Simulation summary

When Bi on Si's site next to a vacancy of Si in diamond cubic Si [Fd-3m] (net spin 2 μB at charge +1 and 1 μB at charge 0) is calculated with DD-r2SCAN (remark: the spin is unsure; may be a broken-symmetry spin state; such values missed their lab check), the relaxation energy in charge state +1, from the equilibrium geometry of charge state 0 is 0.05 eV, the Huang-Rhys parameter for charge state +1, from the relaxed geometry of charge state 0 is 3.5, the accepting-mode phonon energy ħΩ for charge state +1, along the +1/0 configuration coordinate is 16 meV, the relaxation energy in charge state 0, from the equilibrium geometry of charge state +1 is 0.08 eV, the Huang-Rhys parameter for charge state 0, from the relaxed geometry of charge state +1 is 4.7 and the accepting-mode phonon energy ħΩ for charge state 0, along the +1/0 configuration coordinate is 16 meV.
When a free-standing (11-20) film of 6 cation layers cut from α (corundum, R-3c) Ga2O3 (indexed on a 5.0 × 5.0 × 13.4 Å cell, with 4 H2O taken up on each face per 39 Å² cell) is calculated with r2SCAN+rVV10 (remark: not checked against measurements; some molecules are loosely bound and turn easily; sensitive to the arrangement of H), the mean M–(μ_4-O) bond distance on the face with the lower vacuum energy level is 1.99 Å, the average Bader charge Q_B of oxygen with 4 neighbouring cations at the face where the vacuum level is lower is -1.32 e, the average bond length of 1-fold cation-coordinated OH at the termination with the lower vacuum level is 1.88 Å, the mean QTAIM charge of OH bonded to 1 cation at the surface with the lower vacuum energy level is -0.67 e, the average bond length of 2-fold cation-coordinated OH at the termination with the lower vacuum level is 1.94 Å and the ⟨q_Bader⟩ for OH coordinated by 2 cations on the lower-E_vac surface is -0.66 e.